First-principles data

compound; symmetry; case; theory; result
trigonal ordered Sc₀.₂₅In₀.₂₅Al₀.₅N; P3m1, trigonal; -; PBE; "lattice constant a 3.332 angstrom; unit-cell parameter c 10.76 angstrom; theoretical density 4.328 g/cm3; mean nearest-neighbor separation 1.961 angstrom; shortest In–neighbor distance in the first coordination shell 2.104 angstrom; longest In bond length in the first coordination shell 2.224 angstrom"
Ta2NbCN2; Cm; Cm order with 67% unlike pairs; PET-OMat-S (machine-learned potential); bulk modulus 285 GPa